| crystal | case | functional | remark | C_Q(¹⁷O) [MHz] |
|---|---|---|---|---|
| amorphous InGaZnO₄ with a low mass density of 4.75 g cm⁻³ | O atom (bonded to 1 In and 2 Zn; 3.21 Å from the defect) at an O vacancy (charge 0; the missing O was bonded to 3 In; nearest metals In at 1.9 Å, In at 2.0 Å, In at 3.0 Å, Zn at 3.3 Å and In at 3.6 Å) | HSE06 on r2SCAN geometries | such values missed their lab check; a learned potential made the glass | 6.17 |